Calculated properties

| compound | space group | case | theory | ΔE for the lowest-energy site swap of two unlike atoms [eV] |
|---|---|---|---|---|
| Sc4Mg3Fe | P4/mmm | - | r2SCAN meta-GGA | 0.43 |
| Cd4TeSe3 | P-43m | - | r²SCAN+rVV10 | 4.45 |
| YRu2Si2 | I4/mmm | - | r2SCAN meta-GGA | 3.66 |
| CuInSnS4 | Imma | - | r2SCAN meta-GGA | 0.06 |
| Y5Zn2Bi | I4/mcm | - | r2SCAN meta-GGA | 0.95 |
| Sr2AgAl7 | P4mm | elements: metals | r2SCAN meta-GGA | -0.07 |
| Mn2Co3Al | Cmmm | - | r2SCAN meta-GGA | 0.15 |
| NbMnSi | P-62m | - | r2SCAN meta-GGA | 1.71 |
| Zr2Ir | I4/mcm | - | r2SCAN meta-GGA | 2.67 |
| Ti2MnCo5B2 | P4/mbm | - | r2SCAN meta-GGA | 0.40 |
| TlTe2 | Cmcm | - | r²SCAN+rVV10 | 0.34 |
| VNi | P4/mmm | - | r2SCAN meta-GGA | 1.09 |
| Fe2NiP | I-4 | - | r2SCAN meta-GGA | -0.16 |
| SrLaPt | Pmmn | - | r²SCAN+rVV10 | 0.64 |
| alpha-ThSi2-type lanthanum digermanide | - | - | r2SCAN meta-GGA | 4.87 |
| Ag2MgSnSe4 | I-42m | - | r2SCAN meta-GGA | 0.15 |
| aluminum vanadate | P-1 | - | HSE06 hybrid DFT | 1.99 |
| iron diboride | Pnma | - | r²SCAN+rVV10 | 4.62 |
| PtSi2 | Pnnm | - | r2SCAN meta-GGA | 2.17 |
| ordered Ga0.2Al0.8Sb | Imm2 | - | r²SCAN+rVV10 | 0.00 |
| Ti2Nb5Mo4 | C2/m | - | r2SCAN meta-GGA | -0.12 |
| Mg3Si2 | P4/mbm | - | r2SCAN meta-GGA | 1.83 |
| La3AgN | Pnma | elements: metals | r2SCAN meta-GGA | 2.14 |
| half-Heusler MgAuSn | F-43m | - | r2SCAN meta-GGA | 1.12 |